Computed values

the fourth transition state in the aqueous cleavage of the Ti-N bond of Ti(OH)3-NHTi(OH)3 (a cluster model of the oxidised surface of a nitride of Ti) by H2O2 (keeping its O-O bond), 3 further explicit waters, etchant at 1 mol/L, a path on which the metal first binds the new group; at this point: Ti-N breaks and H transfer by B3LYP-D4/C-PCM -> Ti(central)–N(leaving) bond length 3.124 Å, imaginary frequency (absolute value) 88 cm^-1